Zn5Au2Co, slab model of the (100) surface, about 8 Å thick (on the ordered crystal's own axes), with Ag for the outermost Au / r2SCAN (remark: doubtful: the cell isn't fully relaxed) / work function 4.32 eV